First-principles data

scheelite-type scandium vanadate [I41/a], (001) facet, 7.9 Å film by LDA => ionization potential 8.1 eV
YAgS2 [P2/m], (100) surface, 6.5 Å film by HISS => ionization potential 5.8 eV
MgZn2O3 [Cc], (010) surface, 9.6 Å film by BEEF-vdW => ionization potential 5.9 eV
RhPCl2 [P3m1], freestanding sheet, 3 layers by r2SCAN+D3(BJ) (remark: doubtful) => ionization potential 7.4 eV
Sc4C2SSe [P-6m2], (11-20) surface, 3.4 Å film by r²SCAN => ionization potential 4.5 eV
CuMgAs, (11-20) surface slab, about 8 Å thick (on the ordered crystal's own axes), with Hg for the outermost Mg by HSEsol+SOC => ionization potential 5.1 eV
copper sulfate, freestanding sheet by GGA-PBEsol => ionization potential 7.1 eV
ordered AlAs0.5Sb0.5 [P3m1], (11-20) facet, 6.3 Å film by HSE12 => ionization potential 5.7 eV
K5AuCl4 [C2/m], (010) surface, 6.7 Å film by GGA-PBEsol => ionization potential 4.8 eV
TiP2S6 [R3], freestanding sheet, 1 layer by HSEsol => ionization potential 7.1 eV
Al3B2P4As [Cm], (010) surface, 7.1 Å film by GGA-PBEsol => ionization potential 5.4 eV
Mo2Nb2S3Se5 [Cm], freestanding sheet, 2 layers by r2SCAN+rVV10 (remark: doubtful) => ionization potential 5.8 eV
C2N2H5Cl [Cmc21], freestanding sheet, 1 layer by TASK (remark: doubtful) => ionization potential 7.9 eV
ordered Cs0.2K0.8H [C2/m], (100) facet, 11.7 Å film by HSE => ionization potential 4.4 eV
calcium pyrotantalate [C2/m], (110) facet, 10.9 Å film by GGA-PBEsol => ionization potential 6.6 eV
Bi2CaO4 [Fdd2], (110) facet, 8.2 Å film by HSE => ionization potential 4.4 eV
tin sesquisulfide, neutral sulfur vacancy defect (4-fold site) in a sheet, 30-atom cell by TASK => ionization potential 5.4 eV
Ag2GeTe3 [Cmc21], (010) surface, 7.6 Å film by PBEsol+D3(BJ) => ionization potential 5.1 eV
Ca3SiO4Br2 [P-1], (010) facet, 14.6 Å film by GGA-PBEsol => ionization potential 6.0 eV
IrCs3H6 [Fm-3m], (110) facet, 6.3 Å film by HISS+SOC => ionization potential 3.4 eV
Zn6S5Te [C2], (100) facet, 5.8 Å film by GGA-PBEsol => ionization potential 5.6 eV
In2Ga2AlSb5 [I-4m2], (100) surface, 8.9 Å film by r²SCAN => ionization potential 4.8 eV
AgBSe2, sheet by HSE12 => ionization potential 6.3 eV
Cu2SiTe3 [Cc], (010) facet, 12.5 Å film by HISS => ionization potential 5.7 eV
BiYO3 [R-3], (0001) facet, 9.8 Å film by HSE => ionization potential 6.9 eV
CsHO [Pnma], (010) facet, 8.6 Å film by r²SCAN => ionization potential 3.4 eV
VCsCl6 [C2/m], (010) facet, 17.2 Å film by r²SCAN => ionization potential 7.4 eV
Sr2SbBr [R-3m], (11-20) facet, 9.5 Å film by BEEF-vdW => ionization potential 4.0 eV
ZnCd4Se2Te3 [Imm2], (010) facet, 4.4 Å film by sX-LDA => ionization potential 6.0 eV
Cs2GeI4 [I4/mmm], (100) facet, 11.6 Å film by HSEsol => ionization potential 5.1 eV
calcium diselenite [C2/c], (001) facet, 13.4 Å film by r²SCAN => ionization potential 6.8 eV
CdCa2O3 [Immm], (001) facet, 5.0 Å film by LDA => ionization potential 2.8 eV